Computed values

1. PdCo3B2 [No. 42]: PBEsol E_f -0.15 eV per atom
2. MnNi5Al [No. 123]: SevenNet-l3i5 (machine-learned potential) (remark: not the ground state) E_f -0.16 eV per atom
3. CaScIn6 [No. 123]: PET-OMat-S (machine-learned potential) E_f -0.33 eV per atom
4. In5MnPt6 [No. 71]: HSE06 E_f -0.62 eV per atom
5. Pb4ZnSeTe4 [No. 8]: MS-PBEl (remark: doubtful: it includes the strain energy of another functional's geometry) E_f -0.32 eV per atom
6. ordered In2S0.5Se1.5Te [No. 160]: rev-vdW-DF2 E_f -0.40 eV per atom
7. Ca2TaO4 [I4/mmm]: TM E_f -2.85 eV per atom
8. ordered AlP0.875As0.125 [No. 42]: PBEsol+D3 (remark: doubtful: it includes the strain energy of another functional's geometry) E_f -0.55 eV per atom
9. HgSc2Zr [P4/mmm]: HSE06 (remark: doubtful: it includes the strain energy of another functional's geometry) E_f -0.28 eV per atom
10. Cu2AgSb [No. 123]: r2SCAN E_f 0.15 eV per atom
11. Sc4Bi3S [No. 65]: PBEsol E_f -0.97 eV per atom
12. ordered ScAl0.5In0.5Se3 [No. 8]: rev-vdW-DF2 E_f -1.14 eV per atom